Simulation summary

Task: estimate the DFT (PBE) result for orthorhombic WMo(010) surface (Imma) (4.4 Å thick film).
Answer: WF 4.6 eV